With DFT (PBEsol), we obtain for MgB2C2 (I4/mcm) a softest optical mode frequency at q = 0 (negative if unstable) of 87.78 cm-1, a ⟨ε_∞⟩ of 17.65 and a static refractive index n(0) averaged over directions of 4.202. Calculations on Ir7Nb (Fm-3m) (fixed ZrIr7 cell) with DFT (PBEsol) yield an electrical resistivity at 300 K of 11.0 micro-ohm cm.